Simulation summary

DFT (r2SCAN) gives orthorhombic Li2Tl [Cmcm] a formation energy from the elements of -0.3 eV atom⁻¹.
HSE06+D3 gives hexagonal PbS2 (lead disulfide) [P6_3mc] a formation energy from the elements of 0.0 eV atom⁻¹.
DFT (r2SCAN) gives YRhSn [P-62m] a formation energy from the elements of -1.0 eV atom⁻¹.
r2SCAN+U gives triclinic Li2Fe3F8 [P-1] a formation energy from the elements of -2.7 eV atom⁻¹.